{"formula": "O6Pb2SnTi", "sg": "P4mm, no. 99", "case": "uniaxial ε_[110] = +2.4%, ε⊥ = 0", "xc": "DFT (PBE)", "mean nearest-neighbour (NN) spacing [Å]": 2.072, "minimum distance from Pb to its nearest neighbors [Å]": 2.543, "longest Pb–X distance (X = first-shell neighbor) [Å]": 2.932}
{"formula": "OPb", "case": "free-standing 2D crystal, -3% in-plane uniaxial strain perpendicular to the shortest lattice vector", "xc": "DFT (PBE)", "mean nearest-neighbour (NN) spacing [Å]": 2.334, "geometric thickness (center to center of the outermost atoms) [Å]": 2.391, "minimum distance from Pb to its nearest neighbors [Å]": 2.334, "longest Pb–X distance (X = first-shell neighbor) [Å]": 2.371, "in-plane lateral strain [%]": 3.045}
{"formula": "Ga3Li", "sg": "Pm-3m, no. 221", "case": "in the LiAl3 lattice", "xc": "r2SCAN meta-GGA", "mean nearest-neighbour (NN) spacing [Å]": 2.829, "⟨dNN⟩ (Ga site, 12-fold coordination) [Å]": 2.829}
{"formula": "In8SeS4Te3", "sg": "Cmm2", "case": "+1.5% uniaxial strain along [001], other dimensions held", "xc": "DFT (PBEsol)", "mean nearest-neighbour (NN) spacing [Å]": 2.771, "minimum distance from In to its nearest neighbors [Å]": 2.499, "longest In–X distance (X = first-shell neighbor) [Å]": 4.272}
{"formula": "CoFeMnPt", "sg": "P4mm, no. 99", "case": "uniaxial ε_[001] = -4.5%, ε⊥ = 0", "xc": "DFT (PBEsol)", "mean nearest-neighbour (NN) spacing [Å]": 2.451, "minimum distance from Pt to its nearest neighbors [Å]": 2.599, "longest Pt–X distance (X = first-shell neighbor) [Å]": 3.046}
{"formula": "AgLiO6Ta2", "sg": "R3, no. 146", "case": "-3% (0001) biaxial strain, out-of-plane dimension fixed", "xc": "DFT (PBE)", "mean nearest-neighbour (NN) spacing [Å]": 1.985, "minimum distance from Ta to its nearest neighbors [Å]": 1.937, "longest Ta–X distance (X = first-shell neighbor) [Å]": 2.045}
{"formula": "Ge2S2SeTe", "case": "free-standing 2D crystal, biaxial in-plane strain ε = +0.8%", "xc": "DFT-LDA", "mean nearest-neighbour (NN) spacing [Å]": 2.457, "geometric thickness (center to center of the outermost atoms) [Å]": 3.261, "minimum distance from Ge to its nearest neighbors [Å]": 2.356, "longest Ge–X distance (X = first-shell neighbor) [Å]": 2.721}
{"formula": "MnO3P", "case": "free-standing 2D crystal", "xc": "DFT (PBE)", "remark": "not the ground state", "mean nearest-neighbour (NN) spacing [Å]": 1.705, "geometric thickness (center to center of the outermost atoms) [Å]": 2.696, "lattice constant a [Å]": 5.178, "mean radius of the first coordination shell around the oxygen site [Å]": 1.563}
{"formula": "Ge2SSe3Sn2", "sg": "Pm, no. 6", "case": "under +1.8% shear between [010] and [001]", "xc": "rev-vdW-DF2", "mean nearest-neighbour (NN) spacing [Å]": 2.638, "minimum distance from Se to its nearest neighbors [Å]": 2.576, "longest Se–X distance (X = first-shell neighbor) [Å]": 2.803}
{"formula": "Al2Ge2La", "sg": "P-3m1, no. 164", "case": "+1.5% (0001) biaxial strain, out-of-plane dimension fixed", "xc": "DFT (PBEsol)", "mean nearest-neighbour (NN) spacing [Å]": 2.686, "minimum distance from Al to its nearest neighbors [Å]": 2.576, "longest Al–X distance (X = first-shell neighbor) [Å]": 2.583}
{"formula": "Ba2La2MnO6", "sg": "I4/mmm", "case": "-1.5% uniaxial strain along [110], other dimensions held", "xc": "DFT (PBEsol)", "mean nearest-neighbour (NN) spacing [Å]": 2.257, "minimum distance from Mn to its nearest neighbors [Å]": 1.875, "longest Mn–X distance (X = first-shell neighbor) [Å]": 1.875}
{"formula": "CdMoO6Si", "sg": "P312, no. 149", "case": "uniaxial ε_[1-100] = +3.6%, ε⊥ = 0", "xc": "DFT (PBEsol)", "mean nearest-neighbour (NN) spacing [Å]": 1.873, "minimum distance from Cd to its nearest neighbors [Å]": 2.313, "longest Cd–X distance (X = first-shell neighbor) [Å]": 2.401}